First-principles data

## NiZn₂O₄ (#74), V_Zn⁰ (6-fold site), pure-element reservoirs, 28-atom supercell
GGA-PBEsol results
formation energy: 4.92 eV

## Sc₆AsP₂Sb₃ (#12), Sb_P⁰, simulation box of 36 atoms
GGA-PBEsol results
electronic density of states near the Fermi level (within about 0.4 eV): 0.268 states/eV per atom